Formula	Symmetry	System	Functional	Remark	Substitution energy E_sub [eV]
RuAl2	I4/mmm, tetragonal	Ti-on-Al substitution (TiAl), 1-in-18 replacement	PET-OMat-S (machine-learned potential)	-	0.6
clinopyroxene MgGeO3	C2/c	Si substituting for Ge, 1 in 8	optB86b-vdW	doubtful: it includes the strain energy of another functional's geometry	-3.5
6R-TaSe2	-	La-on-Ta substitution (LaTa) (site 1 of 2), 1-in-8 replacement	mBEEF	doubtful: it includes the strain energy of another functional's geometry	-0.7
WCoNi2	I4/mmm, tetragonal	Cu-on-Ni substitution (CuNi), 1-in-18 replacement	OFR2	doubtful: it includes the strain energy of another functional's geometry	0.6
HfAu2Al	Fm-3m, cubic	Pt-on-Au substitution (PtAu), 1-in-16 replacement	r²SCAN	doubtful	-1.3
TaAs	I41md	Zr substituting for Ta, 1 in 18	SevenNet-l3i5+D3(BJ) (machine-learned potential)	-	-1.1
InAl3B4As8	Cm, monoclinic	S-on-As substitution (SAs) (site 6 of 8), 1-in-24 replacement	PET-MAD-S 1.6 (machine-learned potential)	-	0.2
Ge7Si	Pm, monoclinic	P-on-Ge substitution (PGe) (site 7 of 7), 1-in-28 replacement	PBEsol	-	0.4
Mg3CdS4	P-43m, cubic	Te-on-S substitution (TeS), 1-in-16 replacement	LDA	-	1.4
Hf2WTiO8	Pm, monoclinic	N-on-O substitution (NO) (site 6 of 8), 1-in-16 replacement	HSE06	doubtful: it includes the strain energy of another functional's geometry	2.6
rhombohedral Ni3C	-	Be-on-Ni substitution (BeNi), 1-in-24 replacement	GAM	doubtful: it includes the strain energy of another functional's geometry	0.5
Ag4Hg3Sn2Se9	P1, triclinic	Au-on-Hg substitution (AuHg) (site 1 of 3), 1-in-6 replacement	PET-OMAD-S (machine-learned potential)	-	0.9
La3Zn2	I4/mmm, tetragonal	Y-on-La substitution (YLa) (13-fold site), 1-in-15 replacement	PBEsol	-	0.0
Sr2AlNbO6	Fm-3m	Co substituting for Nb, 1 in 4	HSE06	doubtful: it includes the strain energy of another functional's geometry	10.0
NiAs-type SnCu	-	Fe-on-Cu substitution (FeCu), 1-in-16 replacement	PBEsol	-	0.5
MgCd3Te4	Amm2, orthorhombic	As-on-Te substitution (AsTe) (next to 2 Cd and 2 Mg), 1-in-16 replacement	GAM	doubtful: it includes the strain energy of another functional's geometry	1.8